Simulation summary

Calculations on an O atom (bonded to 1 In, 1 Ga and 1 Zn at 1.84 to 2.05 Å) in amorphous InGaZnO4 (cooled at 270 K/ps) (defect-free, quenched sample 8) with LAK on r²SCAN geometries (remark: such values missed their lab check; a learned potential made the glass) yield a ¹⁷O quadrupole coupling constant (C_Q) of 3.01 MHz.